compound & symmetry & method & result \\
\hline
Cs2ZnCl2Br2 & I4/mmm & WC & elastic constant C33 25.49 GPa; elastic constant C44 2.36 GPa; Poisson's ratio (Hill average) 0.319; longitudinal speed of sound in a polycrystal 2.517 km/s; transverse speed of sound in a polycrystal 1.299 km/s; elastic Debye temperature 135.7 K \\
Sc$_3$Al$_4$Ge$_2$ & P$\bar{6}$2m & PBEsol & elastic constant C33 137.9 GPa; elastic constant C44 64.20 GPa; Poisson's ratio (Hill average) 0.257; longitudinal speed of sound in a polycrystal 6.335 km/s; transverse speed of sound in a polycrystal 3.623 km/s; elastic Debye temperature 460.3 K \\
Ba$_2$CuAgN & P4/mmm & PBEsol & elastic constant C33 151.7 GPa; elastic constant C44 19.49 GPa; Drude plasma energy (mean over directions) 3.702 eV; Drude plasma energy (in the basal plane) 3.334 eV; Drude plasma energy (along c) 4.344 eV; resistivity times mean free path, ρλ (mean over directions) 17.08 10⁻¹⁶ Ω m² \\
Sr$_2$Se$_3$ & I4$_1$md & SOGGA & elastic constant C33 82.26 GPa; elastic constant C44 14.52 GPa; Poisson's ratio (Hill average) 0.296; longitudinal speed of sound in a polycrystal 3.582 km/s; transverse speed of sound in a polycrystal 1.927 km/s; elastic Debye temperature 214.2 K \\
Hf$_5$Pd & P4/mmm & r2SCAN & elastic constant C33 142.4 GPa; elastic constant C44 72.38 GPa; Poisson's ratio (Hill average) 0.313; longitudinal speed of sound in a polycrystal 3.745 km/s; transverse speed of sound in a polycrystal 1.955 km/s; elastic Debye temperature 236.4 K \\
KMgSbCl6 & P312 & PBEsol & elastic constant C33 13.97 GPa; elastic constant C44 6.75 GPa; Poisson's ratio (Hill average) 0.323; longitudinal speed of sound in a polycrystal 3.120 km/s; transverse speed of sound in a polycrystal 1.596 km/s; elastic Debye temperature 172.5 K \\
YPt2B2C & I4/mmm & PBEsol & elastic constant C33 385.8 GPa; elastic constant C44 62.40 GPa; Drude plasma energy (mean over directions) 5.183 eV; Drude plasma energy (in the basal plane) 4.959 eV; Drude plasma energy (along c) 5.603 eV; resistivity times mean free path, ρλ (mean over directions) 11.51 10⁻¹⁶ Ω m² \\
W$_2$GeC & P6$_3$/mmc & HSE03 & elastic constant C33 361.9 GPa; elastic constant C44 118.2 GPa; Poisson's ratio (Hill average) 0.346; longitudinal speed of sound in a polycrystal 5.149 km/s; transverse speed of sound in a polycrystal 2.498 km/s; elastic Debye temperature 353.6 K \\
ScZr2MgN & P4/mmm & SG4 & elastic constant C33 204.9 GPa; elastic constant C44 83.56 GPa; Poisson's ratio (Hill average) 0.223; longitudinal speed of sound in a polycrystal 6.875 km/s; transverse speed of sound in a polycrystal 4.104 km/s; elastic Debye temperature 516.7 K \\
Ca$_3$Pt$_4$Zn & I4/mmm & PBEsol & elastic constant C33 144.3 GPa; elastic constant C44 47.69 GPa; Poisson's ratio (Hill average) 0.371; longitudinal speed of sound in a polycrystal 3.555 km/s; transverse speed of sound in a polycrystal 1.608 km/s; elastic Debye temperature 205.4 K \\
Co5Al4Sn & P4/mmm & r2SCAN & elastic constant C33 294.1 GPa; elastic constant C44 97.77 GPa; Poisson's ratio (Hill average) 0.268; longitudinal speed of sound in a polycrystal 6.741 km/s; transverse speed of sound in a polycrystal 3.796 km/s; elastic Debye temperature 549.5 K \\
RbBaSb & P4/nmm & PBEsol & elastic constant C33 28.58 GPa; elastic constant C44 5.20 GPa; Poisson's ratio (Hill average) 0.309; longitudinal speed of sound in a polycrystal 2.591 km/s; transverse speed of sound in a polycrystal 1.362 km/s; elastic Debye temperature 123.6 K \\
Ru$_8$Ga & I4/mmm & PBEsol & elastic constant C33 482.8 GPa; elastic constant C44 194.5 GPa; Poisson's ratio (Hill average) 0.273; longitudinal speed of sound in a polycrystal 6.506 km/s; transverse speed of sound in a polycrystal 3.636 km/s; elastic Debye temperature 506.1 K \\
Mg$_2$SbN & R$\bar{3}$m & LDA & elastic constant C33 152.1 GPa; elastic constant C44 15.70 GPa; Poisson's ratio (Hill average) 0.292; longitudinal speed of sound in a polycrystal 5.367 km/s; transverse speed of sound in a polycrystal 2.908 km/s; elastic Debye temperature 381.1 K \\
ordered Cd$_{0.75}$Zn$_{0.25}$Se$_{0.5}$Te$_{0.5}$ & R3m & PBEsol & elastic constant C33 80.93 GPa; elastic constant C44 14.51 GPa; Poisson's ratio (Hill average) 0.344; longitudinal speed of sound in a polycrystal 3.508 km/s; transverse speed of sound in a polycrystal 1.712 km/s; elastic Debye temperature 185.2 K \\
MoNiGa & P-62m & PBEsol & elastic constant C33 269.3 GPa; elastic constant C44 71.03 GPa; Poisson's ratio (Hill average) 0.378; longitudinal speed of sound in a polycrystal 5.521 km/s; transverse speed of sound in a polycrystal 2.444 km/s; elastic Debye temperature 347.9 K \\